First-principles data

r²SCAN gives As2CaZr (space group R-3m) a magnetic moment of 0.00 Bohr magnetons per atom.